Calculated properties

We ran r2SCAN+rVV10 on the reaction Zn-O + H2 → Zn-H + H-O of one molecule with one Zn-O bond in amorphous ZnSnO3 (at one 2.07 Å bond picked as typical, with the attacked Zn bonded to 4 O, and the leaving O to 3 Zn and 1 Sn at angles of 80°, 109° and 125° to the bond, with the molecule beside it, before it reacts) (remark: a learned potential made the glass; other bonds change too) and found that its Bader atomic charge Q of the attacked zinc centre is 1.29 e, its Bader charge of the leaving oxygen is -1.26 e, its net atomic charge of the molecule's attacking H from Bader analysis is -0.04 e and its Bader charge of the transferred hydrogen is 0.07 e.